r2SCAN run on TlBa₃F₉ in R3̄m finished: density = 5.70 g/cc, cohesive energy per atom = 4.76 eV/atom